Formula  Case  Functional  Remark  Result
thermal ALD of Ru on Ru(0001) using Ru(CO)5 and (CH3)2NNH2  doses: 10 Pa for 2 s then 100 Pa for 10 s, with 5 s purges  a mean-field microkinetic model on r²SCAN+rVV10//rev-vdW-DF2 (worse than guessing on published processes)  this model missed its lab check; the model has no sink for the precursor's carbon, so any that stays limits growth; unlimited, CVD-like growth from an endless supply of gas, with solid C favoured; not yet steady  net number of Ru atoms deposited per unit area per cycle at 100 °C 0.67 atoms/nm²
RuSi thermal ALD (RuF5/purge/SiH2I2/purge) on RuSi(110) (CsCl-type, Ru/Si-terminated)  doses: 10 Pa for 2 s then 100 Pa for 10 s, with 5 s purges  a mean-field microkinetic model on RPBE//rev-vdW-DF2 (worse than guessing on published processes)  this model missed its lab check; some by-products' volatility is assumed; saturation is unsure, as dense layers rebuild the surface; no growth of RuSi; that may be false, as this functional puts deposition too far uphill; the amount may depend on the film's assumed reach; a gap in growth may be false, as a full layer can jam in the model  net number of Ru atoms deposited per unit area per cycle at 300 °C 0.00 atoms/nm²; net number of Si atoms deposited per unit area per cycle at 300 °C 0.0061 atoms/nm²; net number of Ru atoms deposited per unit area per cycle at 400 °C 0.093 atoms/nm²; net number of Si atoms deposited per unit area per cycle at 400 °C 0.14 atoms/nm²